DFT results

Within PET-OMat-S (machine-learned potential), RuTi5 (No. 65) is found to have a GH of 46.31 GPa, a Young's modulus E in the Hill approximation of 123.7 GPa, a polycrystalline Poisson's ratio ν (Hill average) of 0.335, a longitudinal acoustic velocity (polycrystalline average) of 5.696 km s⁻¹, a vt (polycrystal) of 2.836 km s⁻¹ and a Debye temperature from elastic wave velocities of 373.2 K.
ScBrI2 (No. 8) was studied in DFT-LDA, where its ΔEf equals -1.60 eV per atom.